v2-sregTM run on monoclinic Ir₂SiSr₂ (C2/c), (100) surface plane, 9.6 Å film finished: density of states within about 0.2 eV of the Fermi level = 0.725 states/eV per atom
r2SCAN run on IrZn₈, slab model of the (100) surface, about 8 Å thick ({110} on the underlying cubic axes), with Ag for the outermost Zn finished: density of states within about 0.2 eV of the Fermi level = 0.322 states/eV per atom
r²SCAN+SOC run on Ta4NbW (P4/mmm) finished: density of states within about 0.2 eV of the Fermi level = 1.093 states/eV per atom
vdW-DF3-opt1 run on monoclinic In₆NiRh₅ (P2/m), (001) surface plane, 13.7 Å film finished: density of states within about 0.2 eV of the Fermi level = 0.439 states/eV per atom
PBEsol run on rhombohedral Al₂LaY₄ (R3̄m) finished: density of states within about 0.2 eV of the Fermi level = 0.861 states/eV per atom, shear modulus (Hill average) = 27.86 GPa, Young's modulus (Hill average) = 70.79 GPa, elastic constant C11 = 96.78 GPa, elastic constant C12 = 38.95 GPa, elastic constant C13 = 19.14 GPa
r²SCAN+D3(BJ)-ATM run on tetragonal Cu₃ScY₂ (P4/mmm) finished: density of states within about 0.2 eV of the Fermi level = 0.582 states/eV per atom
PBEsol run on orthorhombic BaCo₂Ga₅ (Immm), (100) surface plane, 4.0 Å film finished: density of states within about 0.2 eV of the Fermi level = 0.609 states/eV per atom
HSEsol run on rhombohedral C₄Nb₂TaW (R3m), (112̄0) surface plane, 4.7 Å film finished: density of states within about 0.2 eV of the Fermi level = 0.426 states/eV per atom
LDA run on orthorhombic CoSe₂ (Pnnm) finished: density of states within about 0.2 eV of the Fermi level = 0.810 states/eV per atom
r²SCAN+SOC run on tetragonal MgMo₂Si₂ (P4/mbm), (100) surface plane, 6.6 Å film finished: density of states within about 0.2 eV of the Fermi level = 0.925 states/eV per atom
HSE06 run on tetragonal Pt₂SrZn₄ (P4₂/mnm), (001) surface plane, 10.3 Å film finished: density of states within about 0.2 eV of the Fermi level = 0.247 states/eV per atom
PBEsol run on tetragonal Pd₄VW (P4/mmm), (110) surface plane, 5.8 Å film finished: density of states within about 0.2 eV of the Fermi level = 0.957 states/eV per atom